Calculated properties

| Compound | Symmetry | Method | Modulus of elasticity in shear [GPa] | Young's modulus [GPa] |
|---|---|---|---|---|
| CdZnO₂ | P3m1 | DFT (r2SCAN) | 25 | 70 |
| Y₂ON | I4₁/amd | DFT (r2SCAN) | 115 | 281 |
| LiN | Pnma | DFT (r2SCAN) | 51 | 123 |
| NiPtS₂Br₂ | R3̄m | r2SCAN+rVV10 | 23 | 58 |
| YAg₃OCl₄ | P4/nmm | DFT (r2SCAN) | 13 | 35 |
| LaTa2O5N | P21 | DFT (r2SCAN) | 91 | 233 |
| LiSrGaAl₂N₄ | P4₂/m | r2SCAN+rVV10 | 90 | 221 |
| K₂LiAgTeSe | P4/nmm | DFT (r2SCAN) | 14 | 35 |
| TaNbMo₂C₂N₂ | Pmm2 | DFT (r2SCAN) | 246 | 600 |
| Mg₃NiO₄ | R3̄m | r2SCAN+U | 128 | 310 |
| AuZn₂ | P6̄2m | DFT (r2SCAN) | 27 | 75 |
| CsAu9Ga16 | P4/mmm | r2SCAN+rVV10 | 15 | 40 |
| Ti₄RhN₂ | I4/mmm | DFT (PBEsol) | 99 | 259 |
| Sb₂Si₂O₇ | Fdd2 | DFT (r2SCAN) | 11 | 29 |
| Fe3Co2Ir3 | R-3m | DFT (r2SCAN) | 108 | 282 |
| KLi7(O2)4 | P-3m1 | DFT (r2SCAN) | 49.1 | 120 |